Calculated properties

- hafnium silicate model compound SiF3-OHf(OH)3 undergoing Si–O cleavage by HF2⁻ in aqueous medium, plus 3 explicit H2O, etchant conc. 1 M, proceeding associatively: ωB97M-V/SMD//B3LYP-D4 (remark: this method missed its lab check; includes the metal's uptake of water; the metal may hold too few waters; forms with a further bridge, which can be much lower, were left out) Gibbs free energy of the third intermediate (adduct) relative to the separated reactants at 25 °C -99.4 kJ mol⁻¹, G(TS4) − G(separated reactants) for Si-O cleavage at 25 °C -43.6 kJ mol⁻¹, relative Gibbs energy of the post-reaction complex (25 °C, separated reactants as zero) -88.9 kJ mol⁻¹
- Si-N cleavage reaction in the SiN_x wet etch by aqueous H3PO4 (model cluster SiF3-NHSiH3), microsolvated with 1 extra H2O, 1 mol·L⁻¹ etchant, associative (via adduct): DLPNO-CCSD(T)/CBS//B3LYP-D4 plus ωB97M-V/SMD solvation (remark: this method missed its lab check) Gibbs free energy of the third intermediate (adduct) relative to the separated reactants at 25 °C -19.2 kJ mol⁻¹, Gibbs free energy of TS4 relative to the separated reactants (Si-N cleavage, 2 H transfers) at 25 °C 30.4 kJ mol⁻¹, relative Gibbs energy of the post-reaction complex (25 °C, separated reactants as zero) -43.9 kJ mol⁻¹
- aqueous oxalic acid attack breaking the Ta-O bond of TaO(OH)2-OTaO(OH)2 (Ta2O5 cluster model), with 3 extra explicit water molecules and 1 M etchant, route where the new group first attaches to the metal: LC-ωPBE-D3(BJ)/SMD//B3LYP-D4 (remark: this method missed its lab check; includes the metal's uptake of water; the metal may hold too few waters; forms with a further bridge, which can be much lower, were left out) third-intermediate free energy relative to infinitely separated reactants (non-water ligand added to the metal, bond still intact, T = 25 °C) -130.3 kJ mol⁻¹, G(TS4) − G(separated reactants) for Ta-O cleavage at 25 °C -90.5 kJ mol⁻¹, relative Gibbs energy of the post-reaction complex (25 °C, separated reactants as zero) -122.2 kJ mol⁻¹
- aqueous cleavage of the Si-O bond of SiF-O at a corner of the prism Si6O9, on the edge between its two triangles, whose other corners bear H (a cluster model of SiO2) by water, in neat water with 3 additional explicit waters, associative route: ωB97M-V/C-PCM//B3LYP-D4 (remark: this method missed its lab check) Gibbs free energy of the third intermediate (adduct) relative to the separated reactants at 25 °C 61.4 kJ mol⁻¹, G(TS4) − G(separated reactants) for Si-O cleavage at 25 °C 63.8 kJ mol⁻¹, relative Gibbs energy of the post-reaction complex (25 °C, separated reactants as zero) 15.3 kJ mol⁻¹
- Si-N cleavage reaction in the SiN_x wet etch by aqueous HF (model cluster SiF3-NHSiH3), microsolvated with 1 extra H2O, 1 mol·L⁻¹ etchant, associative (via adduct): DLPNO-CCSD(T)/CBS//B3LYP-D4 plus ωB97M-V/SMD solvation (remark: this method missed its lab check) Gibbs free energy of the third intermediate (adduct) relative to the separated reactants at 25 °C -35.4 kJ mol⁻¹, relative Gibbs energy of the post-reaction complex (25 °C, separated reactants as zero) -57.7 kJ mol⁻¹
- HF2⁻-mediated Si–N bond scission in the SiCN model cluster SiF3-N(CH3)2 in water, plus 3 explicit H2O, etchant conc. 1 M, proceeding associatively: ωB97M-V/SMD//B3LYP-D4 (remark: this method missed its lab check) Gibbs free energy of the third intermediate (adduct) relative to the separated reactants at 25 °C -118.2 kJ mol⁻¹, G(TS4) − G(separated reactants) for Si-N cleavage at 25 °C -59.9 kJ mol⁻¹, relative Gibbs energy of the post-reaction complex (25 °C, separated reactants as zero) -129.4 kJ mol⁻¹
- H3PO4-mediated Si–N bond scission by water at the Si(NH2)2-NH unit of the Si(NH2)2NH(SiH2NH)3 ring (silicon nitride cluster model, aqueous phase), plus 3 explicit H2O, etchant conc. 1 M, proceeding associatively: r2SCAN-D4/SMD//B3LYP-D4 (remark: this method missed its lab check) Gibbs free energy of the third intermediate (adduct) relative to the separated reactants at 25 °C -24.0 kJ mol⁻¹, Gibbs free energy of the fourth intermediate (adduct) relative to the separated reactants at 25 °C -33.4 kJ mol⁻¹, Gibbs energy change from the separated reactants to the fifth transition state (Si–O bond rupture) at 25 °C -1.5 kJ mol⁻¹, free energy of intermediate 5 (adduct) at 25 °C with respect to the separated reactants -62.2 kJ mol⁻¹, Gibbs energy of the sixth transition state relative to the separated reactants, H transfer, 25 °C -39.3 kJ mol⁻¹, ΔG(INT6) vs. separated reactants (adduct, 25 °C) -41.4 kJ mol⁻¹
- the aqueous cleavage of the Si-N bond of Si(OH)3-NH2 (a cluster model of silicon nitride) by OH⁻, 2 further explicit waters, etchant at 1 mol/L, associative path: LC-ωPBE-D3(BJ)/SMD//B3LYP-D4 (remark: this method missed its lab check) Gibbs free energy of the third intermediate (adduct) relative to the separated reactants at 25 °C -4.9 kJ mol⁻¹, G(TS4) − G(separated reactants) for Si-N cleavage at 25 °C 1.1 kJ mol⁻¹, relative Gibbs energy of the post-reaction complex (25 °C, separated reactants as zero) -57.9 kJ mol⁻¹